## CdO in Fm-3m, -1.6% biaxial strain in the (001) plane
PBEsol results
DOS near E$_{F}$ (about ±0.2 eV): 0.147 states/eV per atom
energy relative to the unstrained structure: 4.843 meV per atom
average in-plane stress (tensile positive): -3.786 GPa
average v$_{F}$: 2.350 10⁵ m/s

## CoCu$_{5}$Ni$_{2}$ in I4/mmm
r2SCAN results
DOS near E$_{F}$ (about ±0.2 eV): 0.647 states/eV per atom
spin polarization P close to the Fermi level: -28.97 %
Hill-averaged shear modulus G$_{H}$: 65.65 GPa
isotropic Young's modulus in the Voigt–Reuss–Hill (VRH) scheme: 175.2 GPa
C$_{11}$: 226.2 GPa
C$_{12}$: 140.1 GPa

## Cu$_{2}$InO$_{2}$Se$_{2}$Y in P4mm
PBEsol results
DOS near E$_{F}$ (about ±0.2 eV): 0.220 states/eV per atom

## Co$_{2}$Fe$_{2}$Mn in Fmm2
PBEsol results
DOS near E$_{F}$ (about ±0.2 eV): 1.252 states/eV per atom
spin polarization P close to the Fermi level: -4.36 %
largest atomic spin magnetic moment: 2.575 Bohr magnetons

## Br$_{6}$HPd in C2/m
rev-vdW-DF2 results
DOS near E$_{F}$ (about ±0.2 eV): 0.858 states/eV per atom

## WAg2Ni2 in C2/m, -1% biaxial strain in the (001) plane
PBEsol results
DOS near E$_{F}$ (about ±0.2 eV): 0.362 states/eV per atom
energy relative to the unstrained structure: 1.861 meV per atom
average in-plane stress (tensile positive): -2.001 GPa

## Ag$_{4}$NiSc$_{5}$ in P4/mmm
WC results
DOS near E$_{F}$ (about ±0.2 eV): 0.862 states/eV per atom

## C$_{4}$TaW$_{2}$Zr in C2/m, pressure: 4.5 GPa
HSE06 results
DOS near E$_{F}$ (about ±0.2 eV): 0.164 states/eV per atom